{"formula": "LiLuC2O6", "sg": "R-3", "xc": "r²SCAN", "remark": "without LO-TO splitting", "highest phonon wavenumber at q = 0 (without LO–TO splitting) [cm⁻¹]": 1448}
{"formula": "molybdenum zinc indium carbide Mo4ZnInC2", "sg": "P-6m2", "xc": "PET-MAD-S 1.6 (machine-learned potential)", "remark": "without LO-TO splitting", "highest phonon wavenumber at q = 0 (without LO–TO splitting) [cm⁻¹]": 585}